In2SbBi (P4mm)
functional: PBE+D3(BJ)
remark: doubtful
D(E) averaged from about 0.4 eV below to about 0.4 eV above E_F: 0.280 states/eV per atom

SrGaAl2Si (P-3m1), point defect Au_Ga, 1 of 8 replaced
functional: DFT (r2SCAN)
D(E) averaged from about 0.4 eV below to about 0.4 eV above E_F: 0.307 states/eV per atom

CoCuGaAs (Pmn21), point defect Sn_Ga, 1 of 8 replaced
functional: DFT (PBEsol)
D(E) averaged from about 0.4 eV below to about 0.4 eV above E_F: 0.452 states/eV per atom

PdZnAl6 (Pmmm), point defect Au_Pd, dopant: Au, 25%
functional: WC
D(E) averaged from about 0.4 eV below to about 0.4 eV above E_F: 0.338 states/eV per atom

Zr2CS MAX phase (P63/mmc), N substituting for C, 1 in 8
functional: DFT (r2SCAN)
D(E) averaged from about 0.4 eV below to about 0.4 eV above E_F: 0.241 states/eV per atom

Sn3GeTe3SSe4, two-dimensional (2D) nanosheet
functional: DFT (r2SCAN)
remark: doubtful
D(E) averaged from about 0.4 eV below to about 0.4 eV above E_F: 0.319 states/eV per atom

YGa2 (P6/mmm), neutral point defect Ga_i, periodic cell with 24 atoms
functional: DFT (r2SCAN)
D(E) averaged from about 0.4 eV below to about 0.4 eV above E_F: 0.304 states/eV per atom

TaNb2W4Al (P4/mmm)
functional: DFT (r2SCAN)
D(E) averaged from about 0.4 eV below to about 0.4 eV above E_F: 0.792 states/eV per atom

NbSnS3Se (P3m1)
functional: PBE+D3(BJ)
D(E) averaged from about 0.4 eV below to about 0.4 eV above E_F: 0.378 states/eV per atom

TaInS2 (P3m1), point defect P_S, 1 of 18 replaced
functional: DFT (PBE)
D(E) averaged from about 0.4 eV below to about 0.4 eV above E_F: 0.351 states/eV per atom

Ta3B4 (Immm)
functional: MS2
D(E) averaged from about 0.4 eV below to about 0.4 eV above E_F: 0.274 states/eV per atom

MgScGe2 (Amm2), substitutional sodium impurity at the scandium site, 14.3% Na-doped
functional: DFT (PBEsol)
D(E) averaged from about 0.4 eV below to about 0.4 eV above E_F: 0.443 states/eV per atom